DFT results

Within PBE+SOC, NbSiAs (100) (#129) (5.3 Å thick film) is found to have a density of states within about 0.2 eV of the Fermi level of 0.869 states/eV per atom.
ZrCoH3 (100) (#63) (3.5 Å thick film) was studied in GGA-PBE, where its density of states within about 0.2 eV of the Fermi level equals 0.316 states/eV per atom, its spin polarisation near the Fermi level equals -2.64 % and its largest spin moment on one atom equals 1.214 μB.
The (001) surface of Hf3CN2 (Immm) (9.6 Å film) was studied in GGA-PBEsol, where its density of states within about 0.2 eV of the Fermi level equals 0.439 states/eV per atom.
CrMnB8 (#12) was studied in r2SCAN+rVV10, where its density of states within about 0.2 eV of the Fermi level equals 0.141 states/eV per atom.
HfWO4 (#65) was studied in r²SCAN, where its density of states within about 0.2 eV of the Fermi level equals 0.691 states/eV per atom.
Within r²SCAN, ScIn3C3 (11-20) (#187) (9.5 Å thick film) is found to have a density of states within about 0.2 eV of the Fermi level of 0.372 states/eV per atom.
Within GGA-PBE, PdNiGe2 (100) (#31) (7.0 Å thick film) is found to have a density of states within about 0.2 eV of the Fermi level of 0.461 states/eV per atom.
Ti4C3N (11-20) (#166) (7.6 Å thick film) was studied in r²SCAN, where its density of states within about 0.2 eV of the Fermi level equals 0.300 states/eV per atom.
The (100) surface of Ta2Ga3 (P4/m) (15.8 Å film) was studied in GGA-PBEsol, where its density of states within about 0.2 eV of the Fermi level equals 0.480 states/eV per atom.
Within GGA-PBEsol, orthorhombic PtSi (100) (#62) (5.6 Å thick film) is found to have a density of states within about 0.2 eV of the Fermi level of 0.617 states/eV per atom.
Within GGA-PBE, Ag (001) (#225) (6.1 Å thick film) is found to have a density of states within about 0.2 eV of the Fermi level of 0.366 states/eV per atom.
Within GGA-PBEsol, Mo (#229) is found to have a density of states within about 0.2 eV of the Fermi level of 0.625 states/eV per atom and a mean Fermi velocity of 8.000 10⁵ m/s.